Simulation summary

## monoclinic Ga₂O₃, Al incorporated on the Ga sublattice paired with C incorporated on the O sublattice (Al_{Ga}–C_{O})
HSE06 hybrid DFT results
total magnetisation (charge state 0): 0 μB
total magnetisation (charge state -1): 1 μB
total magnetisation (charge state -2): 0 μB

## 4H-SiC, vacancy on the Si sublattice paired with O at an interstitial site (V_{Si}–Oᵢ)
HSE06 hybrid DFT results
remark: v_Si–O_i can rearrange into a lower defect
total magnetisation (charge state +1): 1 μB
total magnetisation (charge state -1): 1 μB

## baddeleyite-type HfO₂, La incorporated on the Hf sublattice paired with Ta incorporated on the Hf sublattice (La_{Hf}–Ta_{Hf})
HSE06 hybrid DFT results
remark: the host may rearrange around La_Hf–Ta_Hf(+2)
total magnetisation (charge state +2): 2 μB

## AlN, Mg incorporated on the Al sublattice paired with Zn incorporated on the Al sublattice (Mg_{Al}–Zn_{Al})
HSE06 hybrid DFT results
remark: another spin is within 0.1 eV
total magnetisation (charge state +1): 3 μB

## α-Al₂O₃ [R3̄c], Hf incorporated on the Al sublattice (Hf_{Al})
HSE06 hybrid DFT results
remark: some electrons of Hf_Al(-2) may be the host's own
total magnetisation (charge state -2): 1 μB

## α-quartz SiO2 [P3221], As on Si's site next to C on O's site
HSE06 hybrid DFT results
remark: As_Si–C_O(+4) may not be converged; As_Si–C_O can rearrange into a lower defect; the host may rearrange around As_Si–C_O(+4)
total magnetisation (charge state +4): 1 μB

## baddeleyite (ZrO₂), N incorporated on the O sublattice paired with H at an interstitial site (N_{O}–Hᵢ)
HSE06 hybrid DFT results
remark: N_O–H_i(+5) may not be converged
total magnetisation (charge state +5): 1 μB

## HfZrO4 [Pc], F on O's site next to Sr on Hf's site, an ordered alloy
HSE06 hybrid DFT results
total magnetisation (charge state -1): 0 μB
total magnetisation (charge state -3): 0 μB

## GaN, Sc incorporated on the Ga sublattice paired with a N self-interstitial (Sc_{Ga}–Nᵢ)
HSE06 hybrid DFT results
total magnetisation (charge state +2): 1 μB
total magnetisation (charge state +1): 2 μB
total magnetisation (charge state 0): 1 μB
total magnetisation (charge state -1): 0 μB

## Si, substitutional Au atom paired with a substitutional In atom (Au_{Si}–In_{Si})
HSE06 hybrid DFT results
remark: another spin is within 0.1 eV
total magnetisation (charge state 0): 2 μB

## zinc-blende Si₀.₅Ge₀.₅, P incorporated on the Si sublattice paired with a vacancy on the Ge sublattice (P_{Si}–V_{Ge}), ordered mixed crystal
HSE06 hybrid DFT results
remark: P_Si–v_Ge(-2) can rearrange into a lower defect
total magnetisation (charge state -2): 1 μB